Computed values

| compound | symmetry | method | result |
|---|---|---|---|
| nickel monoboride (NiB) | Pnma | WC | density of states N(E) averaged over approximately E_F ± 0.2 eV 0.403 states/eV per atom |
| MgBe2Zn2Te5 | R3m | GGA-PBEsol | lowest optical-branch frequency at the BZ center (negative for an imaginary mode) 26.44 cm-1; average high-frequency dielectric constant 7.680; Tr(κ_L)/3 at room temperature 9.874 W/(m·K); κ_lat ⊥ c at room temperature 12.05 W/(m·K); mean phonon thermal conductivity κ_ph at room temperature, excluding phonon-isotope scattering 10.50 W/(m·K); static refractive index n(0) averaged over directions 2.771 |